Simulation summary

r2SCAN with spin–orbit coupling gives valence-band holes in Ba2ZnGe2OS6 (P-42_1m, No. 113) a peak thermoelectric power factor per relaxation time at 600 K of 16 ×10¹⁰ W/(m K² s) and a peak thermoelectric power factor per relaxation time at 900 K of 17 ×10¹⁰ W/(m K² s).
r2SCAN with spin–orbit coupling gives holes in BiInWO6 (P-31c) a (S²σ/τ)_max at T = 900 K subject to abs(S) ≥ 100 μV/K of 22 ×10¹⁰ W/(m K² s).
HSE06 with spin–orbit coupling predicts that conduction electrons in Ba2Sn (Pnma, No. 62) has a (S²σ/τ)_max at T = 900 K subject to abs(S) ≥ 100 μV/K of 21 ×10¹⁰ W/(m K² s).
r2SCAN with spin–orbit coupling gives valence-band holes in Bi2MgTe4 (R-3m, No. 166) (remark: The undoped crystal's own electrons and holes change the coefficient by 10 μV/K or more up to 10¹⁹ per cm³ at 600 K and up to 10²⁰ at 900 K, and the second set's often at heavier doping and lower temperature too. Those values, of which some even have their sign reversed, hang on the gap, and on giving electrons and holes the same relaxation time. r2SCAN usually makes a gap too narrow. HSE06 gives these bands a gap of 0.32 eV) a peak thermoelectric power factor per relaxation time at 600 K of 37 ×10¹⁰ W/(m K² s) and a peak thermoelectric power factor per relaxation time at 900 K of 58 ×10¹⁰ W/(m K² s).
r2SCAN with spin–orbit coupling gives valence-band holes in Ba2YGaS5 (P-1, No. 2) a peak thermoelectric power factor per relaxation time at 600 K of 12 ×10¹⁰ W/(m K² s) and a peak thermoelectric power factor per relaxation time at 900 K of 17 ×10¹⁰ W/(m K² s).
r2SCAN with spin–orbit coupling predicts that conduction electrons in Hg5SeS4 (P3m1, No. 156) (remark: The undoped crystal's own electrons and holes change the coefficient by 10 μV/K or more up to 10¹⁹ per cm³ at 300 K, up to 10¹⁹ at 600 K and up to 10¹⁹ at 900 K, and the second set's often at heavier doping and lower temperature too. Those values hang on the gap, and on giving electrons and holes the same relaxation time. r2SCAN can close a real gap) has a peak thermoelectric power factor per relaxation time at 300 K of 1.7 ×10¹⁰ W/(m K² s), a peak thermoelectric power factor per relaxation time at 600 K of 2.9 ×10¹⁰ W/(m K² s) and a peak thermoelectric power factor per relaxation time at 900 K of 4.8 ×10¹⁰ W/(m K² s).
HSE06 with spin–orbit coupling predicts that valence-band holes in CaLa2S2F4 (I4/mmm, No. 139) has a (S²σ/τ)_max at T = 300 K subject to abs(S) ≥ 100 μV/K of 7.6 ×10¹⁰ W/(m K² s).
HSE06 with spin–orbit coupling gives conduction electrons in SiC (P6_3mc, No. 186) a peak thermoelectric power factor per relaxation time at 300 K of 9.3 ×10¹⁰ W/(m K² s), a peak thermoelectric power factor per relaxation time at 600 K of 28 ×10¹⁰ W/(m K² s) and a peak thermoelectric power factor per relaxation time at 900 K of 49 ×10¹⁰ W/(m K² s).